{"formula": "Hf2ZrTiSe8", "sg": "P-3m1", "xc": "rev-vdW-DF2", "D(E) averaged from about 0.4 eV below to about 0.4 eV above E_F [states/eV per atom]": 0.213}
{"formula": "Zn3S4", "sg": "Fd-3m, No. 227", "case": "on the lattice of Co3S4", "xc": "RPBE", "D(E) averaged from about 0.4 eV below to about 0.4 eV above E_F [states/eV per atom]": 0.515}
{"formula": "delta-MoN", "sg": "P63mc, No. 186", "case": "+2% uniaxial strain along [0001]", "xc": "GGA-PBE", "D(E) averaged from about 0.4 eV below to about 0.4 eV above E_F [states/eV per atom]": 0.433, "σ (uniaxial, tension positive) [GPa]": 11.76}
{"formula": "Lu2Bi2AsCl", "sg": "P3m1, No. 156", "case": "at 4 GPa", "xc": "DFT-LDA", "D(E) averaged from about 0.4 eV below to about 0.4 eV above E_F [states/eV per atom]": 0.608}
{"formula": "Co2Al9", "sg": "P21/c", "xc": "PW91", "D(E) averaged from about 0.4 eV below to about 0.4 eV above E_F [states/eV per atom]": 0.270}
{"formula": "NbMnFe4", "sg": "P63mc, No. 186", "xc": "GGA-PBEsol", "D(E) averaged from about 0.4 eV below to about 0.4 eV above E_F [states/eV per atom]": 1.248, "spin polarization near E_F [%]": -7.82, "largest atomic spin magnetic moment [μ_B]": 3.046}
{"formula": "TiMo2NbO8", "sg": "C2/m, No. 12", "xc": "GGA-PBE", "remark": "not the ground state", "D(E) averaged from about 0.4 eV below to about 0.4 eV above E_F [states/eV per atom]": 0.543, "spin polarization near E_F [%]": 20.20, "largest atomic spin magnetic moment [μ_B]": 0.625}
{"formula": "Co3Ni2Si10", "sg": "C2/m", "case": "-3% uniaxial strain along [100], other dimensions held", "xc": "GGA-PBEsol", "D(E) averaged from about 0.4 eV below to about 0.4 eV above E_F [states/eV per atom]": 0.211, "E_strained − E_unstrained [meV per atom]": 12.28, "σ (uniaxial, tension positive) [GPa]": -10.77}
{"formula": "ZrTiTa2Ir4Si4", "sg": "Pm, No. 6", "xc": "WC", "D(E) averaged from about 0.4 eV below to about 0.4 eV above E_F [states/eV per atom]": 0.505}
{"formula": "Yb3YNi4Sb4", "sg": "P-43m, No. 215", "case": "at 12 GPa", "xc": "GGA-PBEsol", "D(E) averaged from about 0.4 eV below to about 0.4 eV above E_F [states/eV per atom]": 3.219, "spin polarization near E_F [%]": -31.68, "largest atomic spin magnetic moment [μ_B]": 0.315}
{"formula": "MoWAl2N4", "sg": "P3m1, No. 156", "case": "+1.5% uniaxial strain along [0001]", "xc": "GGA-PBEsol", "D(E) averaged from about 0.4 eV below to about 0.4 eV above E_F [states/eV per atom]": 0.574, "E_strained − E_unstrained [meV per atom]": 3.445, "σ (uniaxial, tension positive) [GPa]": 6.976}
{"formula": "Sn2SiGe3", "sg": "Cm, No. 8", "case": "+0.5% uniaxial strain along [010]", "xc": "r2SCAN meta-GGA", "D(E) averaged from about 0.4 eV below to about 0.4 eV above E_F [states/eV per atom]": 0.079, "E_strained − E_unstrained [meV per atom]": 0.177, "σ (uniaxial, tension positive) [GPa]": 0.527}
{"formula": "Ti3Mo5N8", "sg": "Pmm2, No. 25", "xc": "GGA-PBEsol", "D(E) averaged from about 0.4 eV below to about 0.4 eV above E_F [states/eV per atom]": 0.322}
{"formula": "ZrTa6C7", "sg": "R-3m, No. 166", "xc": "r2SCAN meta-GGA", "D(E) averaged from about 0.4 eV below to about 0.4 eV above E_F [states/eV per atom]": 0.280}
{"formula": "K2AgF4", "sg": "C2/m, No. 12", "xc": "GGA-PBE", "remark": "doubtful", "D(E) averaged from about 0.4 eV below to about 0.4 eV above E_F [states/eV per atom]": 0.411}
{"formula": "ZrNbF6", "sg": "I4/mmm", "case": "on the lattice of ZrVF6", "xc": "GGA-PBEsol", "remark": "doubtful", "D(E) averaged from about 0.4 eV below to about 0.4 eV above E_F [states/eV per atom]": 0.733}
{"formula": "HfRe2", "sg": "P63/mmc, No. 194", "xc": "GGA-PBE", "D(E) averaged from about 0.4 eV below to about 0.4 eV above E_F [states/eV per atom]": 0.864}
{"formula": "γ-Co2SiO4", "case": "-3% biaxial strain in the (001) plane", "xc": "DFT-LDA", "remark": "doubtful: the average over energy may be far from the value at the Fermi level itself, and can even change the other way", "D(E) averaged from about 0.4 eV below to about 0.4 eV above E_F [states/eV per atom]": 0.556}
{"formula": "TaWS4", "sg": "P-3m1", "case": "-1.2% biaxial strain in the (0001) plane", "xc": "PBE+D3(BJ)", "D(E) averaged from about 0.4 eV below to about 0.4 eV above E_F [states/eV per atom]": 0.318, "E_strained − E_unstrained [meV per atom]": 4.944, "mean in-plane stress σ_∥ (positive = tensile) [GPa]": -3.554}
{"formula": "FeCu3", "sg": "P4/mmm", "case": "+2.4% biaxial strain in the (001) plane", "xc": "GGA-PBEsol", "D(E) averaged from about 0.4 eV below to about 0.4 eV above E_F [states/eV per atom]": 1.073, "largest atomic spin magnetic moment [μ_B]": 2.708, "E_strained − E_unstrained [meV per atom]": 6.481, "mean in-plane stress σ_∥ (positive = tensile) [GPa]": 3.159}
{"formula": "Ru5Si3", "sg": "Pbam", "case": "+2.4% uniaxial strain along [001]", "xc": "rSCAN", "D(E) averaged from about 0.4 eV below to about 0.4 eV above E_F [states/eV per atom]": 0.663}
{"formula": "SbB7N8", "sg": "Imm2, No. 44", "xc": "GFN1-xTB (tight binding)", "D(E) averaged from about 0.4 eV below to about 0.4 eV above E_F [states/eV per atom]": 0.175}
{"formula": "Sb2TaReO8", "sg": "I-4, No. 82", "xc": "RPBE", "D(E) averaged from about 0.4 eV below to about 0.4 eV above E_F [states/eV per atom]": 0.273, "spin polarization near E_F [%]": 4.19, "largest atomic spin magnetic moment [μ_B]": 0.637}
{"formula": "As", "sg": "Cmce", "case": "at 2 GPa", "xc": "PBE+rVV10L", "D(E) averaged from about 0.4 eV below to about 0.4 eV above E_F [states/eV per atom]": 0.149}